We ran rev-vdW-DF2 on Rh(Me-amd)(CO)2 adsorbed on Si-terminated MnP-type RhSi(011) (axes b < a < c) (Me-amd: N,N'-dimethylacetamidinate) (remark: some starts fell apart, so it may be short-lived) and found that its shortest bond from adsorbate Rh to surface Si is 2.41 Å, its shortest bond from adsorbate Rh to surface Rh is 2.76 Å, its shortest bond from adsorbate N to surface Si is 1.81 Å, its shortest bond from adsorbate C to surface Rh is 2.07 Å, its longest C-N bond length within the adsorbate is 1.47 Å and its C-C bond length within the adsorbate is 1.51 Å.